transition-state theory on r²SCAN+rVV10 gives bis(ethylbenzene)molybdenum adsorbed on a full inhibitor layer of acetic acid (bound by AcOH + OH* → C2H3O2* + H2O; 3.4 per nm²) on a-SiO₂ (4.1 OH/nm²) (1.45 nm² cell) (remark: not checked against measurements; one patch of a glass that a learned potential made; the slab has a lower form; with estimated vibrations) a molecular desorption activation energy from the local Arrhenius slope at 250 °C of 0.59 eV, a log10 of the prefactor of molecular desorption in s⁻¹ at 250 °C of 18.4, a log10 of the first-order rate constant for molecular desorption in s⁻¹ at 150 °C of 11.4 and a log10 of the first-order rate constant for molecular desorption in s⁻¹ at 250 °C of 12.7.
LAK on r²SCAN geometries gives an H atom (of a hydroxyl; nearest O at 0.984 and 2.06 Å; its O has Ga at 1.96 Å (which has 4 O), Zn at 2.04 Å (5 O), In at 2.52 Å (6 O)) at interstitial H (charge +1; as a hydroxyl; nearest metals Ga at 2.4 Å, Zn at 2.5 Å, In at 2.9 Å, Zn at 2.9 Å and Zn at 3.0 Å) in low-density amorphous InGaZnO₄ (5.24 g/cm³) (remark: such values missed their lab check, which had only other elements; a learned potential made the glass; includes a lasting rearrangement of the glass) a C_Q (e²qQ/h) of ²H of 0.238 MHz and a η (EFG) of 0.04.
DFT-r2SCAN gives the Si primary knock-on atom (PKA) in cubic Si (elemental silicon) (space group Fd3̄m) (bonded to 4 Si, 144-atom cell at 0 K, kicked along [-0.46 -1 -0.53], 60° from pointing at a bonded neighbour, on a line that passes 0.8 Å from the Si atom 4.4 Å ahead, one trajectory after a recoil of 13.1 eV) (remark: not checked against measurements) a maximum potential energy along the trajectory relative to the perfect crystal of 11.21 eV.
B2GP-PLYP-D3(BJ)//ωB97X-D3(BJ) gives the gas-phase dissociative ionization e⁻ + SiMe(OMe)2 → Si(OMe)2⁺ + CH3 + 2 e⁻ (remark: not checked against measurements) a thermodynamic energy threshold E_thr at 0 K of 10.09 eV.
DFT-r2SCAN gives interstitial C at the Σ3 (111)[1-10] symmetric tilt grain boundary in fluorite NiSi2 (one solute atom per 0.88 nm²) (remark: not checked against measurements) a Rice-Wang ΔW_sep per solute, most favorable free-surface site on either side of the fracture (< 0 embrittling) of -0.22 eV, a Δ(2γ_int), solute at its most stable site on either fracture surface of -0.04 J m-2 and a FS segregation energy of the solute from an interstitial site in bulk NiSi₂, minimum-energy site on either fracture surface (negative = bound) of -1.34 eV.
HISS + transition-state theory with a kT/h prefactor gives O vacancy in the vicinity of the a-InGaZnO₄/a-Al₂O₃ interface (1.4 Å into the amorphous Al2O3 from interface 2, total charge +1, reaction: H in the O vacancy → the vacancy + H on a nearby anion) (remark: one path at one site in one model; may include a change elsewhere in the stack; more than one step, with one saddle converged; not checked against measurements) an order of magnitude, log10(k/s⁻¹), of the forward rate with zero-point vibrational energy correction at 125 °C of -17.9 and an order of magnitude, log10(k/s⁻¹), of the forward rate with zero-point vibrational energy correction at 400 °C of -5.1.
HSE06 ΔSCF gives an In atom (bonded to 4 O at 2.03 to 2.12 Å; 3.5 Å from the defect's centre; 4.9 Å into the amorphous In3GaZn2O8 from the interface) at an O vacancy with added 2 H (charge +2; 2.0 Å into the amorphous In3GaZn2O8 from the interface) in a stack of amorphous In₃GaZn₂O₈ with an amorphous Al₂O₃ overlayer (remark: atoms' shifts narrowly missed their lab check; one small model of the interface; includes a wider rearrangement of the stack; the passivant doesn't stay bonded at the defect) a XPS binding-energy shift of In 3d from the same atom's defect-free value of 1.06 eV.
ωB97M-V//ωB97X-D3(BJ) gives the gas-phase dissociation EtOH⁺ → C2H5 + OH⁺ (parent molecule: ethanol) (remark: not checked against measurements) a dissociation energy (T = 0 K) of 6.76 eV.
r²SCAN on HSE06 geometries gives a carbon-on-oxygen substitution in monoclinic hafnium dioxide (charge +1, spin 1/2, on the O site with 3 Hf at a mean 2.08 Å, about C1 symmetry, nucleus: O with 3 Hf at 2.05 to 2.13 Å, 2.72 Å from the atom with the most spin) (remark: the sign means little, as η is near 1) an oxygen-17 quadrupole coupling constant (QCC) of -0.59 MHz.
PBEsol + Boltzmann transport predicts that CaCu5-type LaCu5 (space group P6/mmm) (remark: the same calculation in r2SCAN missed its lab check; the phonons aren't converged) has a ρa(295 K), phonon-limited of 30.2 μΩ cm, a ρph along the c axis at 295 K of 14.3 μΩ cm and a direction-averaged phonon-limited resistivity at 295 K of 22.0 μΩ cm.
transition-state theory on ωB97M-V//r²SCAN+rVV10 predicts that the reaction O-H* + Ru(EtCp)2 → O-Ru(EtCp)* + EtCpH (Ru(EtCp)2 = bis(ethylcyclopentadienyl)ruthenium) at a full inhibitor layer of acetylacetone (enol) (bound by Hacac + OH* → C5H7O2* + H2O; 2.0 per nm²), less one molecule per cell, on a-TiO₂ (4.1 OH/nm²) (1.46 nm² cell, gas at 10 Pa) (remark: not checked against measurements; one patch of a glass that a learned potential made; with estimated vibrations) has a common logarithm of the net per-site reaction rate in s⁻¹ at 150 °C, competition from other reactions ignored of -24.1, a common logarithm of the net per-site reaction rate in s⁻¹ at 250 °C, competition from other reactions ignored of -19.8 and a common logarithm of the net per-site reaction rate in s⁻¹ at 350 °C, competition from other reactions ignored of -16.9.
rev-vdW-DF2 gives the reaction PtI* → Pt* + I* on Si-terminated PtSi(011) (axes b < a < c) (remark: this method puts whole depositions too far uphill) a reaction energy relative to isolated adsorbed species, without coadsorbate interactions of 0.16 eV.
rev-vdW-DF2 with HSE06 band edges predicts that a germanium-on-hafnium substitution in monoclinic ordered Hf₀.₅Zr₀.₅O₂ (space group P2₁) (an ordered alloy, with the pure elements as reservoirs) (remark: not checked against measurements) has an energy of defect formation with the Fermi level at the gap centre of 6.75 eV and a stable charge state q at midgap EF of 0.00 e.
transition-state theory on r²SCAN-D4//PBE0-D3(BJ) predicts that the gas-phase reaction AlMe2(OiPr) + NH3 → AlMe(NH2)(OiPr) + CH4 (remark: not checked against measurements; the barrier from the reactants' complex may be much higher) has a log10 of the effective first-order rate constant in s⁻¹ for 100 Pa of coreactant at 200 °C of 1.1, a log10 of the effective first-order rate constant in s⁻¹ for 100 Pa of coreactant at 300 °C of 1.3 and a log10 of the effective first-order rate constant in s⁻¹ for 100 Pa of coreactant at 400 °C of 1.5.
RPA@PBEsol//r²SCAN+rVV10 gives HfCl₄ adsorbed on freestanding monolayer h-BN (coverage 0.74 per nm², intact) (remark: not checked against measurements) an adsorption energy (negative if bound) of -0.34 eV.
r²SCAN-D4//ωB97X-D3(BJ) predicts that gaseous InCl2(NHtBu) (name: (tert-butylamido)dichloroindium) (remark: not checked against measurements) has an ionization energy without geometry relaxation of 8.75 eV, a vertical electron affinity (VEA) of 0.49 eV, an adiabatic electron affinity EA_ad of 1.86 eV and a vertical photodetachment energy of the anion of 2.98 eV.
r²SCAN-D4//ωB97X-D3(BJ) gives the gas-phase dissociative electron attachment e⁻ + InCl2(NHtBu) → InCl2 + NHtBu⁻ (remark: not checked against measurements) a thermodynamic energy threshold E_thr at 0 K of 1.84 eV.
CCSD(T)//ωB97X-D3(BJ) gives the F⁻ + ReO⁺ ion-pair channel of gas-phase ReOF under electron impact (remark: not checked against measurements; some of this molecule's thresholds have a large triples correction; a ground state's spin is unsure) a thermodynamic energy threshold E_thr at 0 K of 10.93 eV.
transition-state theory on r²SCAN+rVV10 predicts that the reaction [C5H9O2]* + HfCp(NMe2)3 → NMe2* + [C5H9O2]Hf(C5H5)(NMe2)2 (HfCp(NMe2)3 = (cyclopentadienyl)tris(dimethylamido)hafnium) at a full inhibitor layer of pivalic acid (bound by tBuCOOH + NH2* → C5H9O2* + NH3; 3.4 per nm²) on a-Si₃N₄ with 4.3 NH₂/nm² and 4.3 NH/nm² (1.16 nm² cell, gas at 10 Pa) (remark: not checked against measurements; from a constrained structure, not a true saddle; its edge-sharing tetrahedra may be unusually reactive; one patch of a glass that a learned potential made; other bonds change too; the final products' energy is unknown; the slab has a lower form; with estimated vibrations) has a common logarithm of the net per-site reaction rate in s⁻¹ at 150 °C, competition from other reactions ignored of -73.7, a common logarithm of the net per-site reaction rate in s⁻¹ at 250 °C, competition from other reactions ignored of -60.4 and a common logarithm of the net per-site reaction rate in s⁻¹ at 350 °C, competition from other reactions ignored of -51.4.
r²SCAN+rVV10 gives OH-terminated MgO(111) (initial bridging hydroxyl density 13.1 nm⁻²) with 13.1 OH/nm² exchanged for Cl (0.92 nm² cell) (remark: a rebuilt layer, which a real surface needn't reach) a ⟨q_Bader⟩ before modification, lifted surface Mg bonded to 4 added Cl of 1.75 e and a mean Bader charge on the modified surface, lifted Mg bonded to 4 added Cl of 1.73 e.
r²SCAN-D4//ωB97X-D3(BJ) gives the electron-attachment-induced cleavage of vapor-phase HfHCl₂ into neutral HfHCl and the atomic chlorine anion (remark: not checked against measurements) a thermodynamic energy threshold E_thr at 0 K of 1.97 eV.
B3LYP-D4/C-PCM with no outer waters predicts that [VO₂Cl(H₂O)₃] in water (distorted octahedral, singlet) has a length of the O–H bond to the most positive H atom of 0.972 Å, a zero-point vibrational energy (ZPVE) of 215.9 kJ/mol and a CN_V of 6.
binary-encounter-Bethe (BEB) theory on Hartree-Fock orbitals with an ωB97M-V threshold gives gaseous SnCl3(NMe2) (name: trichloro(dimethylamido)tin) (remark: not checked against measurements) a total electron impact ionisation cross-section at 10 eV of 0.146 Å², a total electron impact ionisation cross-section at 12 eV of 0.446 Å², a total electron impact ionisation cross-section at 15 eV of 2.00 Å², a total electron impact ionisation cross-section at 20 eV of 6.50 Å², a total electron impact ionisation cross-section at 30 eV of 12.9 Å² and a total electron impact ionisation cross-section at 50 eV of 18.3 Å².
optB88-vdW//rev-vdW-DF2 predicts that the reaction Hf(N(CH3)2)(NH3)* → Hf(HN(CH3)2)(NH2)* on Hf/N-terminated HfN(100) (remark: the same calculation in rev-vdW-DF2 missed its lab check; the program warned about an electronic state; further bonds break past the saddle) has an activation barrier relative to the adsorbed reactant of 1.08 eV.
DFT-PBEsol predicts that Si-alloyed polar Pca2₁ Hf₀.₅Zr₀.₅O₂ with Si on 6.25% of cation sites ((111) film at 0% biaxial strain, one quasi-random Hf15Zr15Si2O64 cell, lowest unconstrained path found for polarization reversal in 32 formula units) (remark: not checked against measurements; may be too low) has a polarization reversal barrier of 1.4 meV per formula unit.
DFT-HSE06 predicts that an argon interstitial in ferroelectric orthorhombic zirconium oxide (remark: the carriers may be the host's own; a lower state may be missing; a further charge may be stable; this method missed its lab check) has a minimum stable charge q_min of -2 e.
RPBE on r²SCAN+rVV10 geometries predicts that a shorted capacitor of wurtzite Al0.67Sc0.33N (0001) between Pt(111) electrodes (8 cation planes thick, ordered alloy with zigzag chains of the rarer cation, fcc Pt strained to fit the film, abrupt single-domain model) (remark: the same calculation in HSE06 missed its lab check) has a Φn (P pointing away from the interface) of 1.66 eV, a φBn at the interface where P points from the film into the electrode of 1.98 eV, a Schottky barrier for holes ΦBp (P away from the contact) of 1.34 eV and a hole barrier height for polarization directed toward the interface of 1.02 eV.
HSE06-D3(BJ)//r²SCAN+rVV10 gives the etch reaction SrF2(s) + Hacac(g) → SrF(acac)(g) + HF(g) of bulk solid phase of SrF₂ (space group Fm-3m) (remark: only r2SCAN+rVV10 has a lab check's verdict) an overall reaction energy per removed atom of 4.04 eV.
ωB97M-V/SMD//B3LYP-D4 with no outer waters gives the aqueous half-reaction [Pt(OH)4(H2O)2] + 2 H⁺ + 2 e⁻ ⇌ [Pt(OH)2(H2O)2] + 2 H2O (remark: this method missed its lab check; the method's mean absolute error on like measurements is 0.49 V) an E⁰ vs. standard hydrogen electrode of 1.05 V.
r²SCAN+rVV10 gives the reaction La-O + H2O → La-OH + H-O of one molecule with one La-O bond in glassy La₂Si₂O₇ (at one 2.43 Å bond picked as typical, with the attacked La bonded to 8 O, and the leaving O to 1 Si and 2 La at angles of 108° and 157° to the bond, with the molecule beside it, before it reacts) (remark: a learned potential made the glass; other bonds change too) a net Bader charge of the lanthanum atom under attack of 2.28 e, a Bader charge on the leaving O atom of -1.55 e, a Bader charge of the oxygen from the molecule of -1.34 e and a partial charge (Bader) on the transferred H of 0.64 e.
r²SCAN-D4//ωB97X-D3(BJ) predicts that gas-phase ligand exchange between MoO₂Br₂ and AlI₃ to form MoO₂BrI and AlBrI₂ (remark: not checked against measurements) has a heat of reaction ΔH at 298 K of -5.6 kJ/mol.
rev-vdW-DF2 gives C adatom on free-standing monolayer 2H-MoS₂ (remark: the same atoms are lower as another defect; not checked against measurements) a formation energy when neutral (from graphite) of 5.44 eV.